First-principles data

Crystal	Case	Method	Remark	Result
an O vacancy near the interface of amorphous Al2O3 on amorphous SiO2	5.2 Å into the amorphous Al2O3 from interface 1, total charge +1, reaction: H in the O vacancy → the vacancy + H on a nearby anion	r2SCAN	one path at one site in one model; the products have a lower arrangement; not checked against measurements	backward barrier 0.30 eV; reaction energy 2.94 eV
cleavage of the Ge–Si bond by aqueous F⁻ in the Ge(SiH3)2F-SiH3 cluster model of SiGe	3 additional explicit water molecules, 1 M etchant, direct pathway without adduct formation	r²SCAN-D4/SMD//B3LYP-D4	this method missed its lab check	reactant-complex free energy at 25 °C, referenced to the free reactants 24.4 kJ/mol; Gibbs energy of the transition state relative to the separated reactants (Ge-F forms, Ge-O forms, Ge-Si breaks and H transfer, 25 °C) 135.9 kJ/mol; G(product complex) − G(separated reactants) at 25 °C 7.7 kJ/mol
Ag_Ti in a-Ti38B25N37	averaged over the different sites	PBEsol on r²SCAN geometries	not checked against measurements; a learned potential made the glass	E_sub (vs. bulk Ag and bulk Ti) 4.14 eV
the reaction TaBr5* + H* → TaBr4* + HBr* on Si-terminated TaSi2(10-12)	-	harmonic transition-state theory on RPBE//rev-vdW-DF2	the barrier may be far too high, as the path may not begin at the reactant's lowest pose	log10 of the forward reaction rate per site in s⁻¹ at unit coverages and 200 °C 0.2; log10 of the forward reaction rate per site in s⁻¹ at unit coverages and 300 °C 2.5; log10 of the forward reaction rate per site in s⁻¹ at unit coverages and 400 °C 4.2; log10 of the site-normalized backward rate constant in s⁻¹ at unit coverages, 300 °C 4.2